{"compound": "bare RuAl(110)", "system": "surface Ru atom (bonded to 6 Al and 4 Ru, and to C and O of the adsorbate; level with the adsorbate-free surface's top heavy atom) beside intact adsorbed hexafluoroacetylacetone (enol), coverage 1.00 per nm²", "method": "r²SCAN ΔSCF on r²SCAN+rVV10 geometries", "remark": "its lab check passed, but had no case like this; its calibration, in a metal, may not carry over", "core-level Ru 3d5/2 binding energy (from the Fermi level, calibrated to one measured line) [eV]": 279.05}
{"compound": "an isolated pair of neutral Kr and Mo atoms", "system": "lowest electronic state found, relative to the separate atoms", "method": "scalar-relativistic PBE0", "remark": "not checked against measurements", "interaction energy (0.3 Å apart) [eV]": 9425.1, "interaction energy (0.35 Å apart) [eV]": 6285.8, "interaction energy (0.4 Å apart) [eV]": 4407.7, "interaction energy (0.45 Å apart) [eV]": 3209.3, "interaction energy (0.5 Å apart) [eV]": 2295.2, "interaction energy (0.6 Å apart) [eV]": 1242.4}
{"compound": "dried amorphous SiO2, with strained, exposed Si and 1.4 free OH per nm²", "system": "reaction aniline → NHPh* + H* (by N-H scission, opening one of the surface's Si-O bonds), 1.45 nm² cell", "method": "r²SCAN+rVV10", "remark": "not checked against measurements; one patch of a glass that a learned potential made; the slab has a lower form", "reaction energy (from the separated reactants to the adsorbed products) [eV]": -1.99}
{"compound": "4H-carborundum", "system": "complex of carbon on the silicon site and oxygen in an interstitial position, 4H polytype, charge 0, C1 symmetry, local vibrational mode: the highest of 6, an asymmetric C-O-Si stretch", "method": "DFT-r2SCAN", "isotope shift of the harmonic wavenumber (¹⁸O in place of ¹⁶O at the defect's O) [cm-1]": -40.4, "isotope shift of the harmonic wavenumber (¹³C in place of ¹²C at a C 1.41 Å from the defect's O) [cm-1]": -15.6}
{"compound": "reaction RhF5(g) + e⁻ → RhF4⁺(g) + F⁻(g) + e⁻", "method": "PBE0-D3(BJ)//ωB97X-D3(BJ)", "remark": "not checked against measurements; a ground state's spin is unsure", "thermochemical threshold energy at 0 K [eV]": 10.64}
{"compound": "gaseous SbCl3(OH2)", "system": "name: aquatrichloroantimony", "method": "binary-encounter-Bethe (BEB) theory on Hartree-Fock orbitals with an ωB97M-V threshold", "remark": "not checked against measurements", "peak total electron-impact ionization cross section [Å²]": 15.2, "electron energy at the peak of the ionization cross section [eV]": 71}
{"compound": "amorphous In-Ga-O with In:Ga = 3:1", "system": "Ga atom (bonded to 4 O at 1.81 to 1.90 Å) (the higher in coupling of 2 such), quenched, defect-free, sample ID 2", "method": "LAK on r²SCAN geometries", "remark": "such values missed their lab check; a learned potential made the glass", "quadrupole coupling C_Q of ⁷¹Ga [MHz]": 15.9}
{"compound": "Si", "space_group": "Fd-3m", "system": "As on Si's site at the 90° Shockley partial, Burgers vector 1/6⟨112⟩, line along ⟨110⟩, glide plane (111), core structure: glide set, with the double-period reconstruction, one defect per 15.4 Å of line", "method": "DFT-r2SCAN", "distance from As to its nearest atom (at the core, charge +1) [Å]": 2.36, "Löwdin charge of As (at the core, charge +1) [e]": 0.06, "distance of its best site from the core's centre (charge +1) [Å]": 4.2, "excess Voronoi volume of its best site in the clean core (charge +1) [%]": -5.9}
{"compound": "first transition state in the aqueous cleavage of the Ge-H bond of Ge(SiH3)2(OH)-H (a cluster model of SiGe) by OH⁻", "system": "3 further explicit waters, etchant at 1 mol/L, associative path; at this point: Ge-O forms and H transfer", "method": "B3LYP-D4/C-PCM", "Ge-H distance (bond to the leaving group) [Å]": 1.538, "magnitude of the imaginary frequency [cm-1]": 717, "Ge-O distance (forming bond) [Å]": 2.646, "angle between the forming bond and the bond to the leaving group [degrees]": 77}
{"compound": "the gas-phase dissociation CHFCl → CHCl + F", "method": "CCSD(T)//ωB97X-D3(BJ)", "remark": "not checked against measurements; a ground state's spin is unsure; spin-contaminated", "bond dissociation energy at 0 K [eV]": 4.78}
{"compound": "m-hafnium(IV) oxide", "system": "fluorine in an interstitial position, charge -1, C1 symmetry, atom: the defect's F, with 3 Hf and 6 O as neighbours", "method": "RPBE at r²SCAN's lattice", "single-atom (Einstein) wavenumber (stiffest axis, with all other atoms held) [cm-1]": 469}
{"compound": "otherwise H-covered InN(0001)", "system": "reaction Al(CH3)3(g) + NH2* → NH(Al(CH3)2)* + CH4(g) (exchange with a surface group; the two bonds swap partners) at a surface In atom, H on three top atoms in four, a neighbouring In bears H, 1.30 nm² cell", "method": "RPBE//r²SCAN+rVV10", "remark": "not checked against measurements; other bonds change too; the surface rearranged as it relaxed", "activation barrier (from the start of the path) [eV]": 1.72, "transition-state energy (relative to the separated reactants) [eV]": 0.79, "reverse barrier (from the adsorbed products) [eV]": 1.28}
{"compound": "reaction Mo(NH2)(Cp)* → Mo(NH2)* + (Cp)* on Mo/N-terminated β-Mo2N(001)", "method": "harmonic transition-state theory on rev-vdW-DF2", "remark": "this method missed its lab check on barriers; DFT didn't follow the whole path", "log10 of the forward rate constant in s⁻¹ (200 °C)": -1.9, "log10 of the forward rate constant in s⁻¹ (300 °C)": 0.8, "log10 of the forward rate constant in s⁻¹ (400 °C)": 2.6, "log10 of the backward rate constant in s⁻¹ (300 °C, per site at unit coverages)": 7.7}
{"compound": "defect complex of an oxygen vacancy and an added fluorine atom near the a-HfO2/a-InGa3Zn2O8 heterointerface", "system": "z = 6.3 Å into amorphous InGa3Zn2O8, with z = 0 at interface 1", "method": "DFT-HSE06", "remark": "one site in one model; shallow levels aren't counted; includes a wider rearrangement of the stack", "stable charge across the gap of amorphous InGa3Zn2O8 [e]": 1}
{"compound": "gas-phase dissociative ionization e⁻ + WCl5(NCMe) → WCl4(NCMe)⁺ + Cl + 2 e⁻", "system": "NCMe: acetonitrile", "method": "ωB97M-V//ωB97X-D3(BJ)", "remark": "not checked against measurements", "thermochemical threshold energy at 0 K [eV]": 9.94}
{"compound": "Cu2O(100) (native Cu oxide model, 5.6 bridging OH/nm²) vs. a-SiO2 (4.1 OH/nm²)", "system": "initial uptake of HfCl4 after the inhibitor butanethiol (100 Pa; a full layer wherever it stays), precursor pressure at the surface 10 Pa", "method": "transition-state theory on HSE06-D3(BJ)//r²SCAN+rVV10 (no better than guessing on published processes)", "remark": "r2SCAN+rVV10 missed its lab check on sticking probabilities; first steps on ideal surfaces, not a film's selectivity; one patch of a glass that a learned potential made; the slab has a lower form; this approach missed its lab check on selectivity; uptake on oxidised Cu may be too low", "log10 of the uptake rate on oxidised Cu over that on SiO2 (150 °C)": -43.3, "log10 of the uptake rate on oxidised Cu over that on SiO2 (250 °C)": -35.8, "log10 of the uptake rate on oxidised Cu over that on SiO2 (350 °C)": -30.7}
{"compound": "pristine Ru(0001)", "system": "reaction Ru(tmm)(CO)3 → C7H5O3Ru* + H* (by C-H scission; Ru(tmm)(CO)3 = tricarbonyl(trimethylenemethane)ruthenium) at a full inhibitor layer of N,N-dimethylaniline (bound by PhNMe2 → C8H10N* + ½ H2; 1.9 per nm²), 1.57 nm² supercell, gas pressure 10 Pa", "method": "transition-state theory on rev-vdW-DF2//r²SCAN+rVV10", "remark": "not checked against measurements; the inhibitors move aside, over an unknown barrier; with estimated vibrations", "log10 of the rate constant of the reaction from the adsorbed state in s⁻¹ (250 °C)": -3.1}
{"compound": "gaseous PtOBr⁺", "system": "triplet, cation of: bromooxoplatinum", "method": "PBE0-D3(BJ)//ωB97X-D3(BJ)", "electronic energy of the quintet relative to the triplet [eV]": 0.81}
{"compound": "orthorhombic Sc3P2", "space_group": "#62", "method": "RPBE//rev-vdW-DF2", "remark": "not checked against measurements", "harmonic free energy of formation at 200 °C (from solid Sc and black phosphorus) [eV/atom]": -1.257, "harmonic free energy of formation at 300 °C (from solid Sc and black phosphorus) [eV/atom]": -1.252, "harmonic free energy of formation at 400 °C (from solid Sc and black phosphorus) [eV/atom]": -1.248}
{"compound": "a-HfO2/a-In3GaZn2O8 interface with a nearby oxygen vacancy", "system": "d = 4.4 Å from interface 1 into a-HfO2, local coordination 3 × Hf", "method": "DFT-HSE06", "remark": "one site in one model; the defect moves or rebonds away from this site", "net spin moment (charge state +2) [μB]": 0.00, "shortest distance across the vacancy, Hf-Hf (charge state +2) [Å]": 3.15}
{"compound": "amorphous In-Ga oxide (In:Ga = 1:1)", "system": "O atom (bonded to 2 In and 1 Ga; 3.73 Å from the defect) at interstitial H (charge -1; as a hydroxyl; nearest metals Ga at 2.5 Å, In at 2.6 Å, In at 2.8 Å, In at 2.9 Å and In at 3.0 Å)", "method": "DFT-r2SCAN", "remark": "such values missed their lab check; a learned potential made the glass; metals trap two of the electrons, and in HSE06 such forms are almost never as stable as charge +1; includes a lasting rearrangement of the glass", "quadrupole coupling C_Q of ¹⁷O [MHz]": 5.14, "field-gradient asymmetry η": 0.03}
{"compound": "a-Si3N4 with 4.3 NH2/nm² and 4.3 NH/nm²", "system": "tetrakis(dimethylamido)molybdenum adsorbed on a full inhibitor layer of acetic acid (bound by AcOH + NH2* → C2H3O2* + NH3; 4.3 per nm²), 1.16 nm² supercell, gas pressure 10 Pa", "method": "transition-state theory on optB88-vdW//r²SCAN+rVV10", "remark": "not checked against measurements; one patch of a glass that a learned potential made; the slab has a lower form; with estimated vibrations", "log10 of the equilibrium fractional coverage by the intact molecule, ignoring reactions (250 °C)": -6.5}
{"compound": "Mn substituting for Ti at the (011) twin boundary in C54 TiSi2", "system": "3.53 solute atoms per nm², with a the shortest axis and c the longest", "method": "PBEsol + Landauer transport", "remark": "the same calculation in r2SCAN missed its lab check on pure metals' clean boundaries; the solute hardly binds there; the solute's site lies off the boundary plane; what a magnetic solute adds depends strongly on the functional; the functionals differ on the solute's moment; may not be converged; its magnetic state is unsure", "specific resistance of one spin channel alone (spin up) [fΩ m²]": 4.33, "specific resistance of one spin channel alone (spin down) [fΩ m²]": 4.27}
{"compound": "ε-dititanium nitride", "space_group": "#136", "system": "relaxed using the r2SCAN functional", "method": "r²SCAN + Boltzmann transport with a constant mean free path", "remark": "this method missed its lab check; so anisotropic that a polycrystal's value can lie far from the mean", "ordinary weak-field Hall coefficient at 295 K (negative if electron-like) (field along a) [×10⁻¹⁰ m³/C]": -2.56, "ordinary weak-field Hall coefficient at 295 K (negative if electron-like) (field along c) [×10⁻¹⁰ m³/C]": 12.1, "ordinary weak-field Hall coefficient at 295 K (negative if electron-like) (averaged over directions) [×10⁻¹⁰ m³/C]": 2.31}
{"compound": "aqueous NH2OH + Si(NH2)3(N(SiH3)2) reaction that gives Si(NH2)3(ONH2) + SiH3(NHSiH3)", "system": "1 molar in pure water, molecules treated as undissociated, explicit solvent omitted", "method": "DLPNO-CCSD(T)/CBS//B3LYP-D4 plus ωB97M-V/SMD solvation", "remark": "checked against only a few measurements", "Gibbs energy of reaction at 25 °C [kJ/mol]": -27.6}
{"compound": "amorphous InGaZnO4 of low density (5.53 g/cm³)", "system": "O atom (bonded to 3 In and 1 Ga; 3.52 Å from the defect) at interstitial H (charge -1; as H on metal; nearest metals Ga at 1.6 Å, Zn at 2.0 Å, Ga at 2.6 Å, Zn at 3.1 Å and In at 3.2 Å)", "method": "DFT-r2SCAN", "remark": "such values missed their lab check; a learned potential made the glass; usually not the lowest form at this charge", "quadrupole coupling C_Q of ¹⁷O [MHz]": 2.79, "field-gradient asymmetry η": 0.67}
{"compound": "the gas-phase dissociation GeCpMe3 → GeMe3 + Cp", "method": "ωB97M-V//ωB97X-D3(BJ)", "remark": "not checked against measurements", "bond dissociation energy at 0 K [eV]": 2.76}
{"compound": "MoF5_ads → MoF4_ads + F_ads on silicon-terminated Mo3Si(110)", "method": "rev-vdW-DF2", "remark": "further bonds break past the saddle", "Mo-F distance in the transition state (breaking bond) [Å]": 2.96, "magnitude of the transition state's imaginary frequency (rigid slab) [cm-1]": 60, "net Bader charge on the adsorbate in the transition state [e]": -2.37, "zero-point correction to the forward barrier [eV]": -0.02}
{"compound": "one Cl atom replacing one O atom in amorphous Ga-Zn oxide (Ga:Zn atomic ratio 2:1)", "system": "O site originally coordinated by two Ga at 1.82 and 1.84 Å and one Zn at 1.95 Å", "method": "HISS", "remark": "a learned potential made the glass; not checked against measurements; one site in one model; includes a lasting rearrangement of the glass", "reaction energy of filling the O vacancy (negative if favourable) (from ½Cl2, charge 0 when empty and +1 when filled, Fermi level at the conduction band minimum) [eV]": -0.78, "reaction energy of filling the O vacancy (negative if favourable) (from ½Cl2, charge +2 when empty and +1 when filled, Fermi level at the conduction band minimum) [eV]": -2.44}
{"compound": "hafnon (hafnium(IV) silicate)", "system": "complex of nitrogen substituting for oxygen and hydrogen in an interstitial position, charge 0, C1 symmetry, local vibrational mode: the 2nd highest of 3, a bend or wag of H across its bond to N", "method": "DFT-r2SCAN", "remark": "may lie within the host's longitudinal optical band", "harmonic wavenumber [cm-1]": 1159, "harmonic wavenumber (¹⁵N in place of ¹⁴N at the defect's N) [cm-1]": 1154, "harmonic wavenumber (³⁰Si in place of ²⁸Si at a Si 1.70 Å from the defect's N) [cm-1]": 1158}
{"compound": "a-InGaZnO (In:Ga:Zn = 10:1:1)", "system": "12 O atoms (those within 4 Å of the defect) at interstitial H (charge -1; as H on metal; nearest metals In at 1.8 Å, In at 1.8 Å, In at 3.2 Å, In at 3.3 Å and In at 3.5 Å)", "method": "DFT-r2SCAN", "remark": "not checked against measurements; a learned potential made the glass; usually not the lowest form at this charge; includes a lasting rearrangement of the glass; without the cell's charged background, about 0.2 eV higher per unit of positive charge", "mean initial-state O 1s binding-energy shift (relative to the same atoms without the defect) [eV]": -0.25}
{"compound": "a-InGaZnO (In:Ga:Zn = 1:1:2)", "system": "H atom (neighbours Ga at 1.68 Å (which has 3 O), Zn at 1.92 Å (3 O), In at 2.22 Å (5 O); nearest O at 2.70 and 2.71 Å) at an O vacancy holding one H (charge +1; as H on metal; the missing O was bonded to 1 In, 1 Ga and 2 Zn; nearest metals Zn at 1.9 Å, Ga at 1.9 Å, In at 2.2 Å, Zn at 2.4 Å and In at 3.4 Å)", "method": "HSE06 on r²SCAN geometries", "remark": "such values missed their lab check, which had only other elements; a learned potential made the glass", "quadrupole coupling C_Q of ²H [MHz]": 0.052, "field-gradient asymmetry η": 0.46}